Simulation summary

crystal	system	method	remark	O 1s binding energy (referenced to the vacuum level of the adsorbate-free surface, calibrated to one measured line) [eV]	binding energy offset of the oxygen 1s photoemission peak from the substrate's own peak [eV]
bare amorphous Al₂O₃ substrate	surface O atom (bonded to 2 Al, and to Ga of the adsorbate; 0.2 Å below the adsorbate-free surface's top heavy atom) beside reacted GaMe3 (split into C2H6Ga (on O) and CH3 (on Al)), coverage 0.90 per nm²	HSE06 ΔSCF on r2SCAN+rVV10 geometries	its lab check passed, but had no case like this; one small patch, and a learned potential made the glass; other products may be lower	536.19	-0.64